First-principles data

When RbAt (space group #225) is calculated with HSE06, the calculated electronic band gap is 3.95 eV.